Calculated properties

Calculations on BaSc2HfO6 in R3 with DFT (PBEsol) yield a ΔE_f of -3.4 eV/atom.
Calculations on RbTl2InBr4 in P2/m with DFT (PBEsol) yield a ΔE_f of -1.1 eV/atom.
With DFT (LDA), we obtain for Li2SiS3 in Cc (remark: doubtful: it includes the strain energy of another functional's geometry) a ΔE_f of -1.2 eV/atom.
With vdW-DF-cx, we obtain for NbNi6Ge in P-6m2 (remark: doubtful: it includes the strain energy of another functional's geometry) a ΔE_f of -0.2 eV/atom.
Calculations on MgZnSb2O7 in C2 with DFT (LDA) yield a ΔE_f of -1.7 eV/atom.
Calculations on PdRuGe in P6_3/mmc with optB88-vdW yield a ΔE_f of -0.1 eV/atom.
Calculations on CaMg2PAs in P3m1 with rSCAN (remark: doubtful: it includes the strain energy of another functional's geometry) yield a ΔE_f of -1.1 eV/atom.
Calculations on CaThF6 in Fm-3m with PET-MAD-S 1.6 (machine-learned potential) yield a ΔE_f of -4.3 eV/atom.
Calculations on Y2Si3Ge in C222_1 with rev-vdW-DF2 (remark: doubtful: it includes the strain energy of another functional's geometry) yield a ΔE_f of -0.5 eV/atom.
With hybrid DFT (HSE06), we obtain for AgInSn in I4mm a ΔE_f of 0.1 eV/atom.
Calculations on Lu2SiSe in R-3m with DFT (r2SCAN) yield a ΔE_f of -1.4 eV/atom.
With TM, we obtain for CaYRh4 in F-43m a ΔE_f of -0.5 eV/atom.
With DFT (r2SCAN), we obtain for Pb2NH in P-3m1 a ΔE_f of 0.6 eV/atom.
With MS-B86bl, we obtain for ZrGa2In in P4/mmm a ΔE_f of -0.4 eV/atom.
With PET-OMat-S (machine-learned potential), we obtain for La2Ir2Ni in Immm a ΔE_f of -0.6 eV/atom.
Calculations on MgScIrGe in F-43m with DFT (LDA) yield a ΔE_f of -0.6 eV/atom.